Computed values

r2SCAN+rVV10 gives Sn(100) on SrO(001) (rock salt structure) an interfacial distance of 2.96 Å.
r2SCAN+rVV10 predicts that Pt(111) on WO3(010) (monoclinic tungsten trioxide structure) has an interfacial distance of 1.88 Å.
r2SCAN+rVV10 predicts that the W(110)–ZrSiO4(100) interface has an interfacial distance of 1.98 Å.
r2SCAN+rVV10 predicts that the Al(001)–AlF3(11−20) interface has an interfacial distance of 3.00 Å.
r2SCAN+rVV10 gives the Na(110)–SrO(001) interface an interfacial distance of 2.53 Å.
r2SCAN+rVV10 predicts that the TiN(001)–β-gallia-structured Al2O3(100) interface has an interfacial distance of 2.91 Å.
r2SCAN+rVV10 gives the Co(0001)–BaSO4(001) interface an interfacial distance of 2.25 Å.
r2SCAN+rVV10 gives the La(111)–YOF(0001) interface an interfacial distance of 2.50 Å.
r2SCAN+rVV10 gives the Sn(100)–CeO2(110) interface an interfacial distance of 2.60 Å.
r2SCAN+rVV10 predicts that Pd(111) on KMgF3(110) (cubic perovskite structure) has an interfacial distance of 2.19 Å.
r2SCAN+rVV10 predicts that the Ni(111)–Hf-terminated SrHfO3(010) interface has an interfacial distance of 2.04 Å.
r2SCAN+rVV10 predicts that the AgMg(110)–polar orthorhombic hafnia-structured HfO2(210) interface has an interfacial distance of 1.71 Å.
r2SCAN+rVV10 gives the Sn(100)–β-gallia-structured Ga2O3(010) interface an interfacial distance of 2.11 Å.
r2SCAN+rVV10 predicts that the Ag(001)–CeO2(110) interface has an interfacial distance of 2.47 Å.
r2SCAN+rVV10 gives the Ru(0001)–Al2SiO5(101) interface an interfacial distance of 1.81 Å.
r2SCAN+rVV10 gives the Pb(001)–Ti-terminated CaTiO3(010) interface an interfacial distance of 2.56 Å.
r2SCAN+rVV10 predicts that the Cd(0001)–Si-terminated La2SiO5(010) interface has an interfacial distance of 2.33 Å.
r2SCAN+rVV10 gives the Rh(001)–anatase-structured TiO2(001) interface an interfacial distance of 1.71 Å.
r2SCAN+rVV10 gives the Ag(111)–CaF2(111) interface an interfacial distance of 2.71 Å.
r2SCAN+rVV10 predicts that the Al3Sc(111)–MgO(110) interface has an interfacial distance of 2.12 Å.
r2SCAN+rVV10 predicts that Pt3Sn(111) on SnO2-ended BaSnO3(001) (cubic perovskite structure) has an interfacial distance of 2.18 Å.
r2SCAN+rVV10 predicts that the Pd(001)–CaMoO4(001) interface has an interfacial distance of 1.88 Å.
r2SCAN+rVV10 gives the Ti(0001)–LaOCl(001) interface an interfacial distance of 2.01 Å.
r2SCAN+rVV10 gives the Ag(001)–YPO4(100) interface an interfacial distance of 2.18 Å.
r2SCAN+rVV10 predicts that Cd(0001) on LaScO3(100) (orthorhombic perovskite structure) has an interfacial distance of 2.54 Å.
r2SCAN+rVV10 gives the Cr(110)–Nb2O5(111) interface an interfacial distance of 1.30 Å.
r2SCAN+rVV10 predicts that the W(110)–LaAlO3(11−20) interface has an interfacial distance of 2.16 Å.
r2SCAN+rVV10 gives the RuAl(110)–NaF(110) interface an interfacial distance of 2.26 Å.
r2SCAN+rVV10 gives the Ni(001)–corundum-structured In2O3(11−20) interface an interfacial distance of 1.29 Å.
r2SCAN+rVV10 gives the Sn(100)–La2SiO5(−101) interface an interfacial distance of 2.24 Å.
r2SCAN+rVV10 gives the Al3Sc(111)–ThO2(111) interface an interfacial distance of 2.11 Å.
r2SCAN+rVV10 predicts that the RuAl(110)–BaO-terminated BaZrO3(001) interface has an interfacial distance of 2.51 Å.